DFT results

According to r²SCAN+U, defect pyrochlore Fe2CsF6 (No. 62) has an average phonon frequency of the Cs atoms of 51 cm^-1, an average phonon frequency of the Fe atoms of 247 cm^-1 and an average phonon frequency of the F atoms of 273 cm^-1.
According to r²SCAN+U, VNaF4 (No. 14) has an average phonon frequency of the Na atoms of 188 cm^-1, an average phonon frequency of the V atoms of 325 cm^-1 and an average phonon frequency of the F atoms of 296 cm^-1.
At the r2SCAN level, Cu3BiSe4 (No. 31) shows an average phonon frequency of the Bi atoms of 80 cm^-1, an average phonon frequency of the Cu atoms of 130 cm^-1 and an average phonon frequency of the Se atoms of 138 cm^-1.
At the r2SCAN level, sulvanite-type VCu3Se4 shows an average phonon frequency of the Cu atoms of 145 cm^-1, an average phonon frequency of the V atoms of 297 cm^-1 and an average phonon frequency of the Se atoms of 166 cm^-1.